Computed values

I3 K1 Sr1 [Pm-3m], P = 1.5 GPa | PBE | mean atomic volume: 48.8 A^3/atom